Computed values

Al5RuW2 [P4/mmm, No. 123], substitutional Ge impurity at the Al site (next to 8 Al and 4 W), site fraction 1/20 / r2SCAN / mean density of states in a window of roughly ±0.4 eV centred on EF 0.533 states/eV per atom
IrTi2CaO8 [Cmmm, No. 65], neutral native O interstitial, 24 atoms per supercell / rev-vdW-DF2 / mean density of states in a window of roughly ±0.4 eV centred on EF 0.425 states/eV per atom
In3Y6O2 [I4/mmm, No. 139], (101) slab, film 9.1 angstroms in thickness / HSE06 / mean density of states in a window of roughly ±0.2 eV centred on EF 0.492 states/eV per atom
ZnPd3Sr2Si4 [C222, No. 21], substitutional Ni impurity at the Pd site (4-fold site), site fraction 1/9 / PET-OMat-S (machine-learned potential) / substitution energy E_sub 0.7 eV
AlTa2 [I4/mcm, No. 140], (101) slab, film 9.9 angstroms in thickness / WC (remark: doubtful: it includes the strain energy of another functional's geometry) / surface energy γ 2.6 J/m2
Al3Co2RhHf3 [P-62m, No. 189], (10-10) slab, film 17.8 angstroms in thickness / HSE06 (remark: doubtful: it includes the strain energy of another functional's geometry) / surface energy γ 2.3 J/m2
Ca4Ag3PdZn2 [C2] / r2SCAN / cell volume per atom 23 Å³/atom
ordered W0.5Mo0.5Se1.25Te0.75 [Pm, No. 6], neutral antisite Se on the Te sublattice (site 1 of 3), 24 atoms per supercell / HSE06 / calculated widest gap in the density of states around EF 1.291 eV / calculated E_LUMO − E_HOMO 1.291 eV
Pt2RhSc [P4/mmm, No. 123] / SOGGA / mean density of states in a window of roughly ±0.4 eV centred on EF 0.759 states/eV per atom
Ag3AuPt2 [P-3m1, No. 164] / HSE06 / mean density of states in a window of roughly ±0.4 eV centred on EF 0.289 states/eV per atom
InZn2Rh4Mg [P4/mmm, No. 123], neutral Mg-site vacancy, 32-atom host supercell, chemical potentials taken from the elemental phases / BEEF-vdW / E_f 3.2 eV
Pt2Mo5Nb [P-4m2, No. 115], neutral Pt-site vacancy, 32 atoms per supercell / r2SCAN / mean density of states in a window of roughly ±0.4 eV centred on EF 0.978 states/eV per atom
Mn2Ca3O7 [Cmc21, No. 36], substitutional Cr impurity at the Mn site, site fraction 1/8 / PBEsol (remark: not the ground state; doubtful: the moment doesn't fit the electron count, so bands are partly filled on this k-mesh) / net magnetic moment of the simulation cell (spin only) 22.79 Bohr magnetons / max. atomic spin moment ms 2.470 Bohr magnetons
TaWS3Se, Cl substituting for S (site 1 of 3) in a sheet, 1 in 18 / vdW-DF3-opt1 / mean density of states in a window of roughly ±0.4 eV centred on EF 0.374 states/eV per atom
RuTaHf2 [P4/mmm, No. 123] / r2SCAN / cell parameter a 3.220 Å / c 7.099 Å / mass per unit volume 14.42 g/cc / mean nearest-neighbour distance 2.840 Å / shortest interatomic distance 2.791 Å
SnPd2Ni2Ag [Imm2, No. 44] / r2SCAN / formation enthalpy 0.0 eV per atom